Simulation summary

## S at the coincidence interface of Mo(110) with Ru(0001), one solute atom per 1.05 nm², matched at 15:16 surface cells, rotated by 24.7°, Ru strained by 3% and 0.9%
RPBE results
remark: the same calculation in r2SCAN missed its lab check; an idealized interface, with no sites tried inside the Ru
Rice-Wang change in the work of separation per solute atom (negative if embrittling) (solute on the Mo fracture surface): -3.08 eV

## S-doped Σ5 (001) twist grain boundary in fcc Cu, one solute atom per 0.64 nm²
RPBE results
remark: only its sign in r2SCAN was checked against measurements
Rice-Wang change in the work of separation per solute atom (negative if embrittling) (solute at its most stable site on either fracture surface): -1.93 eV

## oxygen at the coincidence-lattice interface between the (001) faces of Mo and TiN, one solute atom per 0.79 nm², matched at 8:9 surface cells, rotated by 45°, TiN strained by -0.7% and -0.7%
DFT-r2SCAN results
remark: this method missed its lab check; an idealized interface, with no sites tried inside the TiN
Rice-Wang change in the work of separation per solute atom (negative if embrittling) (solute on the TiN fracture surface): 0.16 eV
change in the work of separation per area (solute on the TiN fracture surface): 0.03 J/m²

## O at the Mo(110)/β-Si3N4(0001) coincidence interface, one solute atom per 1.05 nm², matched at 15:2 surface cells, rotated by 19.5°, Si3N4 strained by 3.6% and 1.5%
DFT-r2SCAN results
remark: this method missed its lab check; an idealized interface, with no sites tried inside the Si3N4; the fracture surfaces are metastable; includes a transfer of charge that parted faces wouldn't have
Rice-Wang change in the work of separation per solute atom (negative if embrittling) (solute on the Si3N4 fracture surface): 2.24 eV
change in the work of separation per area (solute on the Si3N4 fracture surface): 0.34 J/m²